tetragonal Sb2 Zn1 [P41212], temperature: 600, bands: hse06, carriers: holes, doping: 19; phonons at Γ and the response to a field (r2SCAN); total (electronic + ionic) dielectric constant passed to AMSET 13.6; polar phonon effective energy ħω_eff 20 meV
rhombohedral Bi3 Lu1 Sr3 [R3c]; phonons at Γ and the response to a field (r2SCAN+rVV10); total (electronic + ionic) dielectric constant passed to AMSET 23.2; polar phonon effective energy ħω_eff 15 meV
tetragonal Cu2 Se4 W1 [I-42m], temperature: 900, bands: hse06, carriers: electrons, doping: 19; phonons at Γ and the response to a field (r2SCAN+rVV10); total (electronic + ionic) dielectric constant passed to AMSET 7.6; polar phonon effective energy ħω_eff 26 meV
Cs3Sb2Br9 [P-3m1], temperature: 300, bands: hse06, carriers: holes, doping: 19; phonons at Γ and the response to a field (r2SCAN+rVV10); total (electronic + ionic) dielectric constant passed to AMSET 11.0; polar phonon effective energy ħω_eff 16 meV
orthorhombic Ag1 B2 Cu1 Se4 [P2221], temperature: 900, bands: hse06, carriers: electrons, doping: 19; phonons at Γ and the response to a field (r2SCAN); total (electronic + ionic) dielectric constant passed to AMSET 10.2; polar phonon effective energy ħω_eff 29 meV
monoclinic ordered Mg2.5Zn0.5Sb2 [Pm]; phonons at Γ and the response to a field (r2SCAN); total (electronic + ionic) dielectric constant passed to AMSET 32.1; polar phonon effective energy ħω_eff 22 meV
cubic Hf3N4 [I-43d]; phonons at Γ and the response to a field (r2SCAN); total (electronic + ionic) dielectric constant passed to AMSET 41.0; polar phonon effective energy ħω_eff 74 meV
monoclinic Ba2 C4 N2 Sr1 [P21/c], temperature: 900, bands: hse06, carriers: electrons, doping: 19; phonons at Γ and the response to a field (r2SCAN); total (electronic + ionic) dielectric constant passed to AMSET 16.8; polar phonon effective energy ħω_eff 34 meV
triclinic Bi4 Pb7 Te13 [P-1], temperature: 600, bands: hse06, carriers: electrons, doping: 19; phonons at Γ and the response to a field (r2SCAN+rVV10); total (electronic + ionic) dielectric constant passed to AMSET 144.8; polar phonon effective energy ħω_eff 14 meV
Li3BaYMg2Sb4 [P3m1], temperature: 600, bands: hse06, carriers: electrons, doping: 19; phonons at Γ and the response to a field (r2SCAN); total (electronic + ionic) dielectric constant passed to AMSET 19.4; polar phonon effective energy ħω_eff 22 meV
wurtzite AlSb [P63mc], temperature: 300, bands: hse06, carriers: holes, doping: 19; phonons at Γ and the response to a field (r2SCAN); total (electronic + ionic) dielectric constant passed to AMSET 11.4; polar phonon effective energy ħω_eff 41 meV
sulvanite-type Cu3VTe4, temperature: 900, bands: hse06, carriers: electrons, doping: 19; phonons at Γ and the response to a field (r2SCAN); total (electronic + ionic) dielectric constant passed to AMSET 10.8; polar phonon effective energy ħω_eff 13 meV
orthorhombic Ag1 Cu1 Te4 W1 [I222], temperature: 600, bands: hse06, carriers: holes, doping: 19; phonons at Γ and the response to a field (r2SCAN); total (electronic + ionic) dielectric constant passed to AMSET 9.3; polar phonon effective energy ħω_eff 14 meV
beta-PtI2; phonons at Γ and the response to a field (r2SCAN); total (electronic + ionic) dielectric constant passed to AMSET 7.9; polar phonon effective energy ħω_eff 7 meV
InS [P63/mmc], temperature: 900, bands: hse06, carriers: holes, doping: 19; phonons at Γ and the response to a field (r2SCAN); total (electronic + ionic) dielectric constant passed to AMSET 8.2; polar phonon effective energy ħω_eff 38 meV
orthorhombic Al2 Bi2 K1 Na1 Sb6 [Pmn21], temperature: 600, bands: hse06, carriers: electrons, doping: 19; phonons at Γ and the response to a field (r2SCAN+rVV10); total (electronic + ionic) dielectric constant passed to AMSET 17.0; polar phonon effective energy ħω_eff 14 meV
orthorhombic Ge1 S1 Se1 Sn1 [Pmc21]; phonons at Γ and the response to a field (r2SCAN+rVV10); total (electronic + ionic) dielectric constant passed to AMSET 26.4; polar phonon effective energy ħω_eff 27 meV
monoclinic Sb2 Te3 [C2/m]; phonons at Γ and the response to a field (r2SCAN+rVV10); total (electronic + ionic) dielectric constant passed to AMSET 81.0; polar phonon effective energy ħω_eff 15 meV
rhombohedral In1 Sc3 Te6 [R3], temperature: 900, bands: hse06, carriers: holes, doping: 19; phonons at Γ and the response to a field (r2SCAN); total (electronic + ionic) dielectric constant passed to AMSET 28.2; polar phonon effective energy ħω_eff 22 meV
tetragonal PdS, temperature: 600, bands: hse06, carriers: electrons, doping: 19; phonons at Γ and the response to a field (r2SCAN+rVV10); total (electronic + ionic) dielectric constant passed to AMSET 20.7; polar phonon effective energy ħω_eff 17 meV
kesterite Ag2CdSnSe4, temperature: 300, bands: hse06, carriers: holes, doping: 19; phonons at Γ and the response to a field (r2SCAN); total (electronic + ionic) dielectric constant passed to AMSET 12.1; polar phonon effective energy ħω_eff 20 meV
minium (Pb3O4); phonons at Γ and the response to a field (r2SCAN); total (electronic + ionic) dielectric constant passed to AMSET 15.7; polar phonon effective energy ħω_eff 38 meV
tetragonal Ge1 Hg1 Te4 Zn1 [I-4], temperature: 600, bands: hse06, carriers: electrons, doping: 19; phonons at Γ and the response to a field (r2SCAN+rVV10); total (electronic + ionic) dielectric constant passed to AMSET 13.9; polar phonon effective energy ħω_eff 12 meV
AgInTe2 [I-42d], temperature: 900, bands: hse06, carriers: holes, doping: 19; phonons at Γ and the response to a field (r2SCAN+rVV10); total (electronic + ionic) dielectric constant passed to AMSET 12.1; polar phonon effective energy ħω_eff 20 meV
rhombohedral ordered Ba0.25Ca0.75Se [R-3m], temperature: 300, bands: hse06, carriers: holes, doping: 19; phonons at Γ and the response to a field (r2SCAN+rVV10); total (electronic + ionic) dielectric constant passed to AMSET 11.4; polar phonon effective energy ħω_eff 29 meV
orthorhombic ordered Cd0.5Zn0.5Sb2 [P212121]; phonons at Γ and the response to a field (r2SCAN+rVV10); total (electronic + ionic) dielectric constant passed to AMSET 13.7; polar phonon effective energy ħω_eff 15 meV
rhombohedral ordered Sn0.5Ge0.5Te [R3m], temperature: 300, bands: hse06, carriers: electrons, doping: 19; phonons at Γ and the response to a field (r2SCAN+rVV10); total (electronic + ionic) dielectric constant passed to AMSET 157.7; polar phonon effective energy ħω_eff 17 meV
monoclinic Cs1 Ga1 P2 [P21/c]; phonons at Γ and the response to a field (r2SCAN); total (electronic + ionic) dielectric constant passed to AMSET 9.4; polar phonon effective energy ħω_eff 18 meV
rhombohedral Sc1 Si1 Te3 [R-3], temperature: 600, bands: hse06, carriers: electrons, doping: 19; phonons at Γ and the response to a field (r2SCAN+rVV10); total (electronic + ionic) dielectric constant passed to AMSET 12.8; polar phonon effective energy ħω_eff 30 meV
orthorhombic S2 Sc2 Se1 [Immm]; phonons at Γ and the response to a field (r2SCAN); total (electronic + ionic) dielectric constant passed to AMSET 18.5; polar phonon effective energy ħω_eff 43 meV
Th3Sb4 [I-43d], temperature: 600, bands: hse06, carriers: electrons, doping: 19; phonons at Γ and the response to a field (r2SCAN); total (electronic + ionic) dielectric constant passed to AMSET 36.4; polar phonon effective energy ħω_eff 19 meV
tetragonal Cu2 In1 Lu1 Te4 [I-4], temperature: 600, bands: hse06, carriers: holes, doping: 19; phonons at Γ and the response to a field (r2SCAN); total (electronic + ionic) dielectric constant passed to AMSET 11.4; polar phonon effective energy ħω_eff 19 meV